Simulation summary

NaNpCl6 (C2/m, No. 12) | r2SCAN+rVV10 | site-resolved magnetic moment (Np): 2.15 μ_B
LaMg3Ni8 (R3m, No. 160) | r2SCAN meta-GGA | site-resolved magnetic moment (La): -0.05 μ_B
VMn (Pm-3m) | r2SCAN meta-GGA | site-resolved magnetic moment (V): -1.96 μ_B | site-resolved magnetic moment (Mn): 2.62 μ_B
Zr2Co2Ge2C (C2/m, No. 12) | r2SCAN meta-GGA | site-resolved magnetic moment (Zr): 0.07 μ_B | site-resolved magnetic moment (Co): 0.88 μ_B
U6Co (I4/mcm, No. 140) | r2SCAN meta-GGA | site-resolved magnetic moment (Co): -0.11 μ_B
WCoNi4 (C2/m, No. 12) | r2SCAN meta-GGA | site-resolved magnetic moment (Co): 1.93 μ_B
NiPt4Au (P4/mmm, No. 123) | r2SCAN meta-GGA | site-resolved magnetic moment (Ni): 1.09 μ_B
Mn4O7F (P21, No. 4) | r2SCAN+U | site-resolved magnetic moment (F): 0.03 μ_B
Y2Fe2Ni15 (R-3m, No. 166) | r2SCAN meta-GGA | site-resolved magnetic moment (Y): -0.11 μ_B | site-resolved magnetic moment (Fe): 2.99 μ_B
CrMn3Ir12 (P4/mmm, No. 123) | r2SCAN meta-GGA | site-resolved magnetic moment (Cr): 2.16 μ_B
NiMnSbO6 (P-31c, No. 163) | r2SCAN+U | site-resolved magnetic moment (Ni): 1.79 μ_B | site-resolved magnetic moment (Mn): -2.55 μ_B | site-resolved magnetic moment (O): 0.18 μ_B
NaAgRuF6 (P-31c, No. 163) | r2SCAN meta-GGA | site-resolved magnetic moment (Ru): 1.18 μ_B
CaLaCrMoO6 (Pc, No. 7) | r2SCAN+U | site-resolved magnetic moment (Cr): 2.34 μ_B | site-resolved magnetic moment (Mo): -1.04 μ_B
Zn2CrV3O8 (R-3, No. 148) | r2SCAN+U | site-resolved magnetic moment (Cr): -2.41 μ_B | site-resolved magnetic moment (V): 1.52 μ_B
Ni2Pt6Ga (C2/m, No. 12) | r2SCAN meta-GGA | site-resolved magnetic moment (Ni): 1.01 μ_B
Ba2YHfO6 (Fm-3m) | r2SCAN meta-GGA | site-resolved magnetic moment (O): 0.17 μ_B
LaCo2SiP (I4mm) | r2SCAN meta-GGA | site-resolved magnetic moment (Co): 0.84 μ_B
Mn2RhS6 (C2/m) | r2SCAN+rVV10 | site-resolved magnetic moment (Mn): 2.97 μ_B | site-resolved magnetic moment (Rh): -0.10 μ_B
Cs2VBr4Cl2 (Fmmm, No. 69) | r2SCAN+U+rVV10 | site-resolved magnetic moment (V): 1.01 μ_B
PuTiCl6 (C2/m) | r2SCAN+U+rVV10 | site-resolved magnetic moment (Pu): 4.72 μ_B | site-resolved magnetic moment (Ti): 0.84 μ_B
Ti2TaMo (F-43m, No. 216) | r2SCAN meta-GGA | site-resolved magnetic moment (Ta): 0.13 μ_B | site-resolved magnetic moment (Mo): -0.28 μ_B
NaNpSn2Cl8 (P-1) | r2SCAN+rVV10 | site-resolved magnetic moment (Np): 3.68 μ_B
ScInCrCl6 (C2, No. 5) | r2SCAN+U+rVV10 | site-resolved magnetic moment (Cr): 3.45 μ_B
NaLiNbBr6 (P-31c, No. 163) | r2SCAN+rVV10 | site-resolved magnetic moment (Nb): 0.70 μ_B
Y2NiGe2 (C2/m, No. 12) | r2SCAN meta-GGA | site-resolved magnetic moment (Ni): 0.04 μ_B
Ni3Pt (C2/m) | r2SCAN meta-GGA | site-resolved magnetic moment (Pt): 0.29 μ_B
ScUF6 (Fm-3m) | r2SCAN+U | site-resolved magnetic moment (U): 2.49 μ_B
BaNi2Sn (Pmmn, No. 59) | r2SCAN meta-GGA | site-resolved magnetic moment (Ni): 0.06 μ_B
HgGaF6 (P-1) | r2SCAN meta-GGA | site-resolved magnetic moment (Hg): 0.34 μ_B
filled skutterudite CaFe4P12 | r2SCAN meta-GGA | site-resolved magnetic moment (Ca): -0.04 μ_B | site-resolved magnetic moment (Fe): 0.42 μ_B
Al2CrO5 (C2/c, No. 15) | r2SCAN+U | site-resolved magnetic moment (Cr): 1.76 μ_B
TlMnCrI6 (P312, No. 149) | r2SCAN+U+rVV10 | site-resolved magnetic moment (Mn): 4.61 μ_B | site-resolved magnetic moment (Cr): 3.23 μ_B | site-resolved magnetic moment (I): -0.04 μ_B